DFT results

At the DFT-PBEsol level, a (010)-oriented surface of RhNbO4 (space group P2/c) (t_film = 11.4 Å) shows a surface formation energy of 1.58 J/m^2.
At the DFT (LDA) level, a (10-10)-oriented surface of Y6AlTe2 (space group P-62m) (t_film = 14.2 Å) (remark: doubtful: it includes the strain energy of another functional's geometry) shows a surface formation energy of 0.84 J/m^2.
At the DFT-PBEsol level, the (110) surface of Sc2PdAu (space group P4/mmm) (7.0 Å film) shows a surface formation energy of 1.30 J/m^2.
According to PET-OMat-S (machine-learned potential), a (001)-oriented surface of Ti2RhSi2 (space group C2/m) (t_film = 7.9 Å) has a surface formation energy of 2.03 J/m^2.
According to DFT-PBEsol, the (11-20) surface of KTlO2 (space group R-3m) (3.4 Å film) has a surface formation energy of 0.51 J/m^2.
According to optB88-vdW, a (001)-oriented surface of Sc5Sb4S (space group I4/mmm) (t_film = 14.2 Å) (remark: doubtful: it includes the strain energy of another functional's geometry) has a surface formation energy of 0.72 J/m^2.
According to optB88-vdW, the (101) surface of Hf4CuGa (space group P4/mcc) (6.1 Å film) (remark: doubtful: it includes the strain energy of another functional's geometry) has a surface formation energy of 1.96 J/m^2.
According to WC, a (100)-oriented surface of AgCuAl (space group P2_1/m) (t_film = 8.2 Å) (remark: doubtful: it includes the strain energy of another functional's geometry) has a surface formation energy of 1.40 J/m^2.
At the DFT-PBEsol level, a (110)-oriented surface of Mn2Ag2AlS6 (space group C2/m) (t_film = 9.7 Å) shows a surface formation energy of 0.67 J/m^2.
At the LDA (VWN) level, a (001)-oriented surface of rocksalt chromium nitride (t_film = 6.1 Å) (remark: not the ground state; doubtful: it includes the strain energy of another functional's geometry) shows a surface formation energy of 1.21 J/m^2.
According to WC, a (100)-oriented surface of HfPt2Cu (space group I4/mmm) (t_film = 7.9 Å) (remark: doubtful: it includes the strain energy of another functional's geometry) has a surface formation energy of 2.48 J/m^2.
At the DFT-PBEsol level, a (11-20)-oriented surface of KBiSTe (space group R3m) (t_film = 6.4 Å) shows a surface formation energy of 0.48 J/m^2.
At the DFT-r2SCAN level, the (001) surface of Pt8Te (space group I4/mmm) (5.9 Å film) shows a surface formation energy of 1.60 J/m^2.
At the DFT-r2SCAN level, a (100)-oriented surface of Ru4Ir4Ni (space group I4/mmm) (t_film = 8.0 Å) shows a surface formation energy of 3.22 J/m^2.
At the DFT-r2SCAN level, a (010)-oriented surface of RbVO3 (rubidium metavanadate) (space group Pbcm) (t_film = 11.3 Å) shows a surface formation energy of 0.26 J/m^2.
According to DFT-r2SCAN, the (110) surface of Au13Cu2 (space group P-1) (7.9 Å film) has a surface formation energy of 1.10 J/m^2.
At the DFT-HSE06 level, a (010)-oriented surface of Ag2HgGeS3Se (space group Cm) (t_film = 11.9 Å) shows a surface formation energy of 0.27 J/m^2.
At the PET-MAD-S 1.6 (machine-learned potential) level, a (10-10)-oriented surface of Zr3Ir2AuAl3 (space group P-62m) (t_film = 6.3 Å) shows a surface formation energy of 2.24 J/m^2.
According to DFT-r2SCAN, a (110)-oriented surface of AgCuAl3 (space group I4mm) (t_film = 5.9 Å) has a surface formation energy of 1.20 J/m^2.
At the MACE-MPA-0 (machine-learned potential) level, the (110) surface of TaNbCrRu (space group P4mm) (6.6 Å film) shows a surface formation energy of 2.19 J/m^2.
At the DFT-r2SCAN level, a (001)-oriented surface of Ta2W3 (space group P4/mmm) (t_film = 8.0 Å) shows a surface formation energy of 4.56 J/m^2.
At the optB88-vdW level, a (100)-oriented surface of Sr2TeH2 (space group I4/mmm) (t_film = 8.2 Å) (remark: doubtful: it includes the strain energy of another functional's geometry) shows a surface formation energy of 0.99 J/m^2.
According to MACE-MPA-0 (machine-learned potential), a (100)-oriented surface of CrMnAl (space group I4mm) (t_film = 4.2 Å) has a surface formation energy of 2.46 J/m^2.
According to DFT-r2SCAN, a (110)-oriented surface of Zr2CoGa (space group P2_1/m) (t_film = 9.1 Å) has a surface formation energy of 2.12 J/m^2.